Calculated properties

Calculations on the recoil ejection of F from the surface of p(2×2)-reconstructed Si(100) slab (initially adsorbate-free, tilted dimers) with F added at a surface density of 5.1 nm⁻² (kick along the outward normal to the F atom, which has 1 F-Si bond to the surface and is outermost, 1.18 nm² cell at 0 K) with r2SCAN+rVV10 on r2SCAN geometries (remark: the same calculation in r2SCAN missed its lab check on differences between elements' cohesive energies) yield an energy to remove a neutral F atom to infinity without relaxation of 5.76 eV.